Computed values

Within SevenNet-0 (machine-learned potential), CsNa2Sb (R3m) is found to have a C44 of 4.96 GPa, a Poisson's ratio ν_H in the Hill approximation of 0.258, a longitudinal sound speed in the polycrystalline material of 2.604 km/s, a shear sound speed (polycrystalline) of 1.488 km/s and a Debye temperature Θ_D from the average sound velocity of 139.9 K.
Within MACE-MPA-0 (machine-learned potential), Sc3GaSe3S3 (R3) is found to have a C44 of 26.68 GPa, a Poisson's ratio ν_H in the Hill approximation of 0.324, a longitudinal sound speed in the polycrystalline material of 5.048 km/s, a shear sound speed (polycrystalline) of 2.577 km/s and a Debye temperature Θ_D from the average sound velocity of 305.7 K.
Within MACE-MPA-0 (machine-learned potential), CdHgS2 (P4/mmm) is found to have a C44 of 25.05 GPa, a Poisson's ratio ν_H in the Hill approximation of 0.340, a longitudinal sound speed in the polycrystalline material of 3.720 km/s, a shear sound speed (polycrystalline) of 1.831 km/s and a Debye temperature Θ_D from the average sound velocity of 220.1 K.
Within DFT (PBEsol), Si3Ge2Sn (I-4m2) is found to have a C44 of 56.77 GPa, a Poisson's ratio ν_H in the Hill approximation of 0.239, a Vickers hardness predicted by an empirical model of 7.060 GPa, a longitudinal sound speed in the polycrystalline material of 5.700 km/s, a shear sound speed (polycrystalline) of 3.339 km/s and a Debye temperature Θ_D from the average sound velocity of 387.7 K.
Within PET-OMat-S (machine-learned potential), CoCu8 (I4/mmm) is found to have a C44 of 82.35 GPa, a Poisson's ratio ν_H in the Hill approximation of 0.339, a longitudinal sound speed in the polycrystalline material of 4.927 km/s, a shear sound speed (polycrystalline) of 2.430 km/s and a Debye temperature Θ_D from the average sound velocity of 357.9 K.
Cu3Au-type Ni3Sn was studied in DFT (PBEsol), where its C44 equals 109.8 GPa, its Poisson's ratio ν_H in the Hill approximation equals 0.298, its longitudinal sound speed in the polycrystalline material equals 5.590 km/s, its shear sound speed (polycrystalline) equals 3.000 km/s and its Debye temperature Θ_D from the average sound velocity equals 430.5 K.
CuCo3 (P-6m2) was studied in MACE-MPA-0 (machine-learned potential), where its C44 equals 60.40 GPa, its Poisson's ratio ν_H in the Hill approximation equals 0.311, its longitudinal sound speed in the polycrystalline material equals 5.573 km/s, its shear sound speed (polycrystalline) equals 2.921 km/s and its Debye temperature Θ_D from the average sound velocity equals 434.9 K.
Within r2SCAN meta-GGA, LaFe2Ga (P63/mmc) is found to have a C44 of 24.80 GPa, a Poisson's ratio ν_H in the Hill approximation of 0.282, a longitudinal sound speed in the polycrystalline material of 4.321 km/s, a shear sound speed (polycrystalline) of 2.380 km/s and a Debye temperature Θ_D from the average sound velocity of 291.7 K.